## MoWTa (110) surface in Fmm2, orthorhombic, 5.3 Å film
DFT-PBE results
avg. NN distance rNN: 2.561 Å
height difference between the highest and lowest nuclei in the film: 3.634 Å
closest atom–atom distance: 2.467 Å